Formula & Space group & System & Functional & Remark & Result \\
\hline
the reaction NiCp(NO)* → Ni(cyclo[CCHCHCHCH])(NO)* + H* on Ni/Si-terminated NiSi(111) & - & - & r2SCAN+rVV10//rev-vdW-DF2 & the same calculation in rev-vdW-DF2 missed its lab check & activation energy (E$_a$) relative to the adsorbed reactant state 1.68 eV; apparent activation barrier, referenced to the gas-phase reactant -1.58 eV \\
gas-phase dissociative electron attachment e⁻ + Bi(vinyl)3 → Bi(vinyl)2 + C2H3⁻ & - & - & CCSD(T)//ωB97X-D3(BJ) & not checked against measurements & thermochemical onset at 0 K 1.74 eV \\
single gas-phase pair of neutral Sc and Os atoms & - & lowest electronic state found, spin-unrestricted & scalar-relativistic r2SCAN & - & ⟨S²⟩ at 0.3 Å 3.76; ⟨S²⟩ at 0.35 Å 0.75; ⟨S²⟩ at 0.4 Å 0.75; ⟨S²⟩ at 0.45 Å 0.76; ⟨S²⟩ at 0.5 Å 0.75; ⟨S²⟩ at 0.6 Å 0.75 \\
O vacancy in amorphous In–Ga–Zn–O with a cation ratio In:Ga:Zn of 3:1:1 & - & 168-atom sample no. 7 & HSE06 (relaxed in HSE06) + transition-state theory with r2SCAN prefactors & a learned potential made the glass; not checked against measurements; corrected for the glass's own relaxation & log10 D (cm²/s) at 300 °C, E$_F$ at the CBM, with trapping in charge state 0 -8.8 \\
indium gallium zinc oxide & No. 160 & N$_{i}$ defect & r2SCAN & the spin is unsure; a lower state may be missing & N site-projected magnetic moment inside the PAW augmentation sphere, defect charge 0 0.49 Bohr magnetons \\
the reaction Ti(CH3CH(CH3)O)2N* + H* → Ti(CH3CH(CH3)O)N* + CH3CH(CH3)OH* on N/Ti-terminated TiN(100) & - & - & optB88-vdW//rev-vdW-DF2 & the same calculation in rev-vdW-DF2 missed its lab check; the saddle is only one stage's, and another may be higher; DFT didn't follow the whole path & transition-state energy relative to the separately adsorbed reactants 1.94 eV \\
Co self-adatom on Co(0001) with 25 at.% Bi in the outermost layer & - & - & transition-state theory on RPBE & not checked against measurements; the adatom is metastable, as it's lower once it enters or rearranges the surface; the added element's arrangement is assumed & k$_{hop}$ per path along the easiest direction (T = 25 °C) 140 s⁻¹; k$_{hop}$ per path along the easiest direction (T = 100 °C) 16000 s⁻¹; k$_{hop}$ per path along the easiest direction (T = 250 °C) 3.6e+06 s⁻¹; k$_{hop}$ per path along the easiest direction (T = 400 °C) 7.2e+07 s⁻¹ \\
clean monoclinic HfO$_2$($\bar{1}$11) surface & - & C atom (bonded to 3 H and N; C-N 1.48 Å) of intact adsorbed SiMe3(NMe2), coverage 0.76 per nm² & r2SCAN+rVV10 & - & shortest C–H bond 1.09 angstrom; d$_{max}$(C–H) 1.10 angstrom; perpendicular height above the outermost heavy atom of the adsorbate-free substrate 1.9 angstrom \\